DFT results

When TS2 for In–N cleavage in InF2(H2O)-NHIn(OH)2(H2O) (InN cluster model) by HF + H3O⁺ in water (3 further explicit waters, etchant at 1 mol/L, its parts already together, a path on which the metal first binds the new group; at this point: In-N breaks and 2 H transfers) is calculated with ωB97M-V/SMD//B3LYP-D4, the In-N Wiberg bond order (bond to the leaving group) is 0.10, the intrinsic atomic orbital charge on the central In is 1.65 e and the intrinsic atomic orbital charge on the leaving N is -1.01 e.